DFT results

crystal & case & functional & remark & result \\
\hline
the reaction TiCl4* → TiCl3* + Cl* on Al-terminated γ-TiAl(110) precovered with 6.6 C2H5 per nm² & 1.37 nm² cell & harmonic transition-state theory on r2SCAN+rVV10//rev-vdW-DF2 & the same calculation in rev-vdW-DF2 missed its lab check on clean surfaces' barriers; the saddle has no imaginary mode on a rigid slab; the surface itself rearranges; the energy of spin polarization is rev-vdW-DF2's; the layer rearranges into a higher form than its reference, and a lower one may exist; may include a further rebuilding of the surface; the slab's lower magnetic state isn't used; may be too fast, as any rise to the separated fragments isn't counted & base-10 logarithm of the reaction probability per incident gas molecule at 300 °C, if not blocked by the layer -14.0 \\
breakdown of RhCl(CO)$_2$* into RhCl(CO)* and CO* on an Rh(211) surface carrying a preadsorbed O layer of 7.5 atoms per nm² & 1.07 nm² cell & harmonic transition-state theory on optB88-vdW//rev-vdW-DF2 & the same calculation in rev-vdW-DF2 missed its lab check on clean surfaces' barriers; the barrier may be too high, as the path starts above the reactants' lowest state; the layer rearranges into a higher form than its reference, and a lower one may exist; may be too fast, as any rise to the separated fragments isn't counted & base-10 logarithm of the reaction probability per incident gas molecule at 300 °C, if not blocked by the layer 0.0 \\
reaction Ni(CH2CHCH2)2* → Ni(CH2CHCH2)* + CH2CHCH2* on Ni-terminated δ-Ni2Si(100) (axes b < a < c) precovered with 22.9 Ni per nm² & 1.05 nm² cell & harmonic transition-state theory on r2SCAN+rVV10//rev-vdW-DF2 & the same calculation in rev-vdW-DF2 missed its lab check on clean surfaces' barriers; may include the slab's own magnetism; no saddle, as the path falls straight to the products; may be too fast, as any rise to the separated fragments isn't counted & log10 of the reactive uptake coefficient per gas-surface collision at T = 300 °C 0.0 \\
the reaction Ru(Me-amd)2(CO)2* → Ru(CH3NC(CH3)NCH2)(Me-amd)(CO)2* + H* on Ru(0001) precovered with 10.1 H per nm² & 1.59 nm² cell, Me-amd: N,N'-dimethylacetamidinate & harmonic transition-state theory on RPBE//rev-vdW-DF2 & a stray imaginary mode, so a lower structure may lie near; the search may have missed a lower arrangement of the layer; may be too fast, as any rise to the separated fragments isn't counted & base-10 logarithm of the reaction probability per incident gas molecule at 300 °C, if not blocked by the layer -21.6 \\
Si$_3$H$_8$* → SiH$_3$SiHSiH$_3$* + H* on tetragonal WSi$_2$(112), Si-terminated, 9.6 CO nm⁻² precoverage & 1.24 nm² cell & harmonic transition-state theory on RPBE//rev-vdW-DF2 & the layer has a lower arrangement that the search missed; the surface itself rearranges; counts from the reactant's rearranged layer; the top may be too high, as its layer is in a higher form than the reactant's; the search may have missed a lower arrangement of the layer; may include a further rebuilding of the surface; the layer is metastable & base-10 logarithm of the reaction probability per incident gas molecule at 300 °C, if not blocked by the layer -29.3 \\
Si$_3$H$_8$* → SiH$_3$SiH$_2$SiH$_2$* + H* step on a NiSi(111) slab with Ni/Si termination and 1.9 Me-amd per nm² already adsorbed & 1.54 nm² cell, Me-amd: N,N'-dimethylacetamidinate & harmonic transition-state theory on rev-vdW-DF2 & this method missed its lab check on clean surfaces' barriers; the layer rearranges into a higher form than its reference, and a lower one may exist; the search may have missed a lower arrangement of the layer; the saddle is mainly another motion than the bond's breaking; may be too fast, as any rise to the separated fragments isn't counted; a reactant or product has no intact minimum & base-10 logarithm of the reaction probability per incident gas molecule at 300 °C, if not blocked by the layer -3.8 \\
reaction Ir(C2H4)2(acac)* → Ir(CH3C(O)CC(CH3)O)(C2H4)2* + H* on Ir(211) precovered with 1.6 acac per nm² & 1.82 nm² cell, acac: acetylacetonate & harmonic transition-state theory on RPBE//rev-vdW-DF2 & the layer has a lower arrangement that the search missed; the layer rearranges into a higher form than its reference, and a lower one may exist; the search may have missed a lower arrangement of the layer; may be too fast, as any rise to the separated fragments isn't counted & base-10 logarithm of the reaction probability per incident gas molecule at 300 °C, if not blocked by the layer -19.9 \\
reaction Co(CO)$_3$(NO)* → Co(CO)$_2$(NO)* + CO* on Si-terminated CoSi$_2$(111) whose surface already holds 3.6 CO per nm² & 1.12 nm² cell & harmonic transition-state theory on r2SCAN+rVV10//rev-vdW-DF2 & the same calculation in rev-vdW-DF2 missed its lab check on clean surfaces' barriers; any barrier to entering the layer is left out; may be too fast, as any rise to the separated fragments isn't counted & base-10 logarithm of the reaction probability per incident gas molecule at 300 °C, if not blocked by the layer -4.0 \\
reaction Si3H8* → SiH3SiH2* + SiH3* on Ru/Si-terminated CsCl-type RuSi(110) precovered with 2.1 tmm per nm² & 0.97 nm² cell, tmm: trimethylenemethane & harmonic transition-state theory on RPBE//rev-vdW-DF2 & the barrier may be far too high, as the path may not begin at the reactant's lowest pose; the layer rearranges into a higher form than its reference, and a lower one may exist & base-10 logarithm of the reaction probability per incident gas molecule at 300 °C, if not blocked by the layer -7.2 \\
dissociation of adsorbed SiH$_2$I$_2$ into adsorbed SiHI$_2$ and H on Co/Si-terminated CoSi(100) with 20.5 preadsorbed Co atoms per nm² & 1.17 nm² cell & harmonic transition-state theory on rev-vdW-DF2 & this method missed its lab check on clean surfaces' barriers; the saddle is mainly another motion than the bond's breaking; further bonds break past the saddle & log10 of the reactive uptake coefficient per gas-surface collision at T = 300 °C 0.0 \\
Ti(CH$_3$)Cl$_3$* → Ti(CH$_3$)Cl$_2$* + Cl* on Al-terminated Al$_3$Ti(110) with 17.1 Al/nm² preadsorbed & 1.4 nm² cell & harmonic transition-state theory on RPBE//rev-vdW-DF2 & DFT didn't follow the whole path; may be too fast, as any rise to the separated fragments isn't counted & log10 of the reactive uptake coefficient per gas-surface collision at T = 300 °C -9.9 \\
the reaction Cu(hfac)(vtms)* → Cu(CF3C(O)CC(CF3)O)(vtms)* + H* on Al-terminated θ-CuAl2(001) precovered with 5.5 C2H5 per nm² & 1.83 nm² cell, hfac: hexafluoroacetylacetonate, vtms: vinyltrimethylsilane, SiC5H12 & harmonic transition-state theory on r2SCAN+rVV10//rev-vdW-DF2 & the same calculation in rev-vdW-DF2 missed its lab check on clean surfaces' barriers; the surface itself rearranges; the layer rearranges into a higher form than its reference, and a lower one may exist; any barrier to entering the layer is left out; may be too fast, as any rise to the separated fragments isn't counted & base-10 logarithm of the reaction probability per incident gas molecule at 300 °C, if not blocked by the layer -22.8 \\
NbF$_5$* → NbF$_4$* + F* elementary reaction on Si-terminated NbSi$_2$ ((10$\bar{1}$2) facet) with an F precoverage of 13.7 per nm² & 1.53 nm² cell & harmonic transition-state theory on r2SCAN+rVV10//rev-vdW-DF2 & the same calculation in rev-vdW-DF2 missed its lab check on clean surfaces' barriers; the surface itself rearranges; the layer rearranges into a higher form than its reference, and a lower one may exist; may include a further rebuilding of the surface; no saddle, and the path may rise further; may be too fast, as any rise to the separated fragments isn't counted & base-10 logarithm of the reaction probability per incident gas molecule at 300 °C, if not blocked by the layer -21.2 \\
the reaction MoO2Cl2* → MoOCl2* + O* on Mo(321) precovered with 7.2 CO per nm² & 1.11 nm² cell & harmonic transition-state theory on RPBE//rev-vdW-DF2 & the layer rearranges into a higher form than its reference, and a lower one may exist; may be too fast, as any rise to the separated fragments isn't counted & base-10 logarithm of the reaction probability per incident gas molecule at 300 °C, if not blocked by the layer 0.0 \\
reaction Ti(N(CH3)2)3(Cp)* → Ti(N(CH3)2)3* + (Cp)* on Si-terminated C54-TiSi2(111) precovered with 8.8 Cl per nm² & 1.82 nm² cell & harmonic transition-state theory on optB88-vdW//rev-vdW-DF2 & the same calculation in rev-vdW-DF2 missed its lab check on clean surfaces' barriers; the surface itself rearranges; counts from the reactant's rearranged layer; may include a further rebuilding of the surface; a lower path may have been missed; may be too fast, as any rise to the separated fragments isn't counted & base-10 logarithm of the reaction probability per incident gas molecule at 300 °C, if not blocked by the layer -10.4 \\
reaction NiCp(NO)* → Ni(NO)* + (Cp)* on Al/Ni-terminated NiAl(110) precovered with 22.4 Ni per nm² & 0.94 nm² cell & harmonic transition-state theory on r2SCAN+rVV10//rev-vdW-DF2 & the same calculation in rev-vdW-DF2 missed its lab check on clean surfaces' barriers; the surface itself rearranges; may include the slab's own magnetism; the layer rearranges into a higher form than its reference, and a lower one may exist; only an estimate, as no saddle converged; may be too fast, as any rise to the separated fragments isn't counted & log10 of the reactive uptake coefficient per gas-surface collision at T = 300 °C 0.0 \\
SiHCl$_3$(a) → SiCl$_3$(a) + H(a) on Si-terminated TaSi$_2$(10$\bar{1}$2) predosed to a coverage of 7.9 Br atoms/nm² & 1.53 nm² cell & harmonic transition-state theory on optB88-vdW//rev-vdW-DF2 & the same calculation in rev-vdW-DF2 missed its lab check on clean surfaces' barriers; the layer has a lower arrangement that the search missed; the barrier may be too high, as the path starts above the reactants' lowest state; the surface itself rearranges; the layer rearranges into a higher form than its reference, and a lower one may exist; may include a further rebuilding of the surface; may be too fast, as any rise to the separated fragments isn't counted & base-10 logarithm of the reaction probability per incident gas molecule at 300 °C, if not blocked by the layer -18.0 \\
the reaction SiCl2* → SiCl* + Cl* on Si-terminated Mo3Si(110) precovered with 11.8 O per nm² & 1.35 nm² cell & harmonic transition-state theory on r2SCAN+rVV10//rev-vdW-DF2 & the same calculation in rev-vdW-DF2 missed its lab check on clean surfaces' barriers; the layer has a lower arrangement that the search missed; the saddle has no imaginary mode on a rigid slab; the surface itself rearranges; the layer rearranges into a higher form than its reference, and a lower one may exist; any barrier to entering the layer is left out & base-10 logarithm of the reaction probability per incident gas molecule at 300 °C, if not blocked by the layer 0.0 \\
acetylacetonate deligation of adsorbed Al(acac)(CH$_3$)$_2$ to Al(CH$_3$)$_2$* + acac* on the Pt(111) surface & acac: acetylacetonate & harmonic transition-state theory on RPBE//rev-vdW-DF2 & a reactant or product has no intact minimum; further bonds break past the saddle & log10 of the reactive uptake coefficient per gas-surface collision at T = 300 °C -15.3 \\
reaction Ru(chd)(CO)3* → Ru(chd)(CO)2* + CO* on Al-terminated RuAl(100) precovered with 1.2 chd per nm² & 1.61 nm² cell, chd: 1,3-cyclohexadiene & harmonic transition-state theory on RPBE//rev-vdW-DF2 & the saddle has no imaginary mode on a rigid slab; any barrier to entering the layer is left out; DFT didn't follow the whole path; may be too fast, as any rise to the separated fragments isn't counted & base-10 logarithm of the reaction probability per incident gas molecule at 300 °C, if not blocked by the layer -22.6 \\